Y2HfN [Immm] (on the lattice of Sc2HfN) was studied in v2-sregTM, where its density of states within about 0.2 eV of the Fermi energy equals 0.880 states/eV per atom and its mean Fermi velocity ⟨v_F⟩ equals 3.177 10⁵ m/s. Within OFR2, Y2In2S [R-3m] is found to have a density of states within about 0.2 eV of the Fermi energy of 0.615 states/eV per atom. tungsten semicarbide (W2C) [Pnnm] was studied in LDA+SOC, where its density of states within about 0.2 eV of the Fermi energy equals 0.496 states/eV per atom. Ca2RhAgGa [Imm2] (at the lattice parameters of Ca2RhCuGa) was studied in HSE06, where its density of states within about 0.2 eV of the Fermi energy equals 0.344 states/eV per atom. Sr3MgO [Pm-3m] was studied in PBEsol, where its density of states within about 0.2 eV of the Fermi energy equals 0.780 states/eV per atom, its polarization-averaged intraband plasma energy equals 2.891 eV and its direction-averaged ρλ equals 23.66 10⁻¹⁶ Ω m². Hf3FeAl4 [P4/mmm] was studied in PBEsol+SOC, where its density of states within about 0.2 eV of the Fermi energy equals 0.719 states/eV per atom. Within LDA, Ir2CoNi [C2/m] is found to have a density of states within about 0.2 eV of the Fermi energy of 1.516 states/eV per atom, a mean Fermi velocity ⟨v_F⟩ of 3.043 10⁵ m/s, a spin polarization P close to the Fermi level of -11.29 % and a highest spin magnetic moment among all atomic sites of 1.385 μB. Within LDA, Hf4AlSiC2 [P-6m2] is found to have a density of states within about 0.2 eV of the Fermi energy of 0.379 states/eV per atom. HfMoPt4 [Pmmm] was studied in optB86b-vdW+SOC, where its density of states within about 0.2 eV of the Fermi energy equals 0.577 states/eV per atom. Within LDA (VWN), Sr2AuCu [Fm-3m] is found to have a density of states within about 0.2 eV of the Fermi energy of 0.769 states/eV per atom and a mean Fermi velocity ⟨v_F⟩ of 5.629 10⁵ m/s. Within r²SCAN, SrPdRhGe2 [I-4m2] (on the lattice of CaPdRhGe2) is found to have a density of states within about 0.2 eV of the Fermi energy of 0.599 states/eV per atom, a polarization-averaged intraband plasma energy of 4.258 eV, a Drude ħω_p (ab-plane component) of 4.195 eV, an unscreened plasma frequency along c of 4.383 eV, a direction-averaged ρλ of 13.51 10⁻¹⁶ Ω m² and a resistivity–mean free path product in the basal plane of 12.37 10⁻¹⁶ Ω m². Within LDA, A15 V3Al (+0.75% [110] uniaxial strain) is found to have a density of states within about 0.2 eV of the Fermi energy of 1.620 states/eV per atom and a highest spin magnetic moment among all atomic sites of 0.000 μB. LaAg3Al2 [Cmmm] was studied in HSE06, where its density of states within about 0.2 eV of the Fermi energy equals 0.384 states/eV per atom. TiCu2Al [P6_3/mmc] was studied in r²SCAN, where its density of states within about 0.2 eV of the Fermi energy equals 0.402 states/eV per atom. Within r2SCAN-L, MoRuCu [I4mm] (on the lattice of TaRuCu) is found to have a density of states within about 0.2 eV of the Fermi energy of 1.224 states/eV per atom and a mean Fermi velocity ⟨v_F⟩ of 2.072 10⁵ m/s. V4ZnCuC2 [P-6m2] was studied in SCAN, where its density of states within about 0.2 eV of the Fermi energy equals 0.707 states/eV per atom.